r²SCAN run on In2Ga3As4Sb [R3m], (11-20) surface, 4.2 Å film finished: ionization potential = 5.34 eV
HSE06@PBE run on TeO₂ (010) [P2₁2₁2₁], 7.4 Å film finished: ionization potential = 6.64 eV
r²SCAN run on CuNiCoRu (100) [I4̄m2], 3.6 Å film finished: ionization potential = 4.75 eV
LAK run on alpha-GeTe (112̄0), 4.2 Å film finished: ionization potential = 4.67 eV
WC run on Al3SbAs2 [P3m1], (11-20) surface, 8.3 Å film finished: ionization potential = 5.01 eV
GGA-PBE run on Al2TeSe, sheet (remark: doubtful) finished: ionization potential = 5.31 eV
GGA-PBE run on V₂CaO₆ (110) [C2/m], 10.4 Å film finished: ionization potential = 7.28 eV
r²SCAN run on K₂HCl (112̄0) [R3̄m], 8.6 Å film finished: ionization potential = 4.18 eV
GGA-PBEsol run on Si2GeSn [R3m], (11-20) surface, 8.2 Å film, hydrogen-capped finished: ionization potential = 4.60 eV
rev-vdW-DF2 run on GeSb₂Se₂Te₂ [R3m], two-dimensional (2D) nanosheet, 1 layer (remark: doubtful) finished: ionization potential = 5.90 eV
LAK run on Mo₂WS₃Se₃ [Cm], two-dimensional (2D) nanosheet, 1 layer (remark: doubtful) finished: ionization potential = 5.60 eV
PBE+D3 run on MgTe (101̄0) [P6₃mc], 4.0 Å film finished: ionization potential = 5.73 eV
DFT-LDA run on AuHO₂ [Pmn2₁], two-dimensional (2D) nanosheet, 2 layers finished: ionization potential = 6.92 eV
GGA-PBEsol run on Al₂B₃As₅ (112̄0) [R3m], 5.4 Å film finished: ionization potential = 4.60 eV
HSE06@PBE run on cotunnite-type CaH₂ (100) [Pnma], 8.9 Å film finished: ionization potential = 6.04 eV
GGA-PBE run on ZrHfS₄ (010) [P2₁/m], 7.5 Å film finished: ionization potential = 5.57 eV